PBEsol ΔSCF on r2SCAN+rVV10 geometries gives an N atom (bonded to 3 Mo of the surface) of adsorbed atomic N on bare Mo(110) (coverage 0.89 per nm²) a N 1s core-level binding energy relative to EF (calibrated against one experimental peak) of 396.66 eV.